Crystal; Symmetry; Case; Functional; Mean transverse strain [%]
Bi2RuFeO6; R3; +1.6% [0001] uniaxial strain; PBE; -0.369